Calculated properties

1. Mg$_{4}$Te$_{3}$Se (space group Pmn2$_{1}$, #31), gap: G0W0, wavelength: 589, thickness: 30: G0W0 from r2SCAN theoretical G0W0 band gap to which the spectrum is shifted 4.19 eV, theoretical G₀W₀ quasiparticle band gap 4.19 eV